First-principles data

An O atom (bonded to 4 Zn; 3.78 Å from the defect) at interstitial H (charge +1; as a hydroxyl; nearest metals In at 2.6 Å, In at 2.7 Å, Zn at 3.0 Å, Zn at 3.6 Å and Zn at 3.8 Å) in amorphous InGaZnO4 of low density (4.75 g/cm³) was studied in r²SCAN (remark: such values missed their lab check; a learned potential made the glass), where its quadrupole coupling C_Q of ¹⁷O equals 1.82 MHz and its field-gradient asymmetry η equals 0.11.

Within r²SCAN, an O atom (bonded to 3 In and 1 Zn; 2.45 Å from the defect) at an O vacancy holding one H (charge -1; as H on metal; the missing O was bonded to 1 In and 2 Zn; nearest metals Zn at 1.9 Å, Zn at 2.2 Å, In at 2.4 Å, In at 2.8 Å and Zn at 3.1 Å) in amorphous mixed oxide of indium, gallium and zinc in the atomic proportions 2:1:3 (remark: such values missed their lab check; a learned potential made the glass; it may ionize in a larger cell; metals trap two of the electrons, and in HSE06 such forms are almost never as stable as charge +1) is found to have a quadrupole coupling C_Q of ¹⁷O of 2.95 MHz and a field-gradient asymmetry η of 0.59.